Crystal & Symmetry & Method & Net magnetic moment [μB per atom] \\
\hline
AlTa$_3$C$_2$ & P6$_3$/mmc & DFT (r2SCAN) & 0.00 \\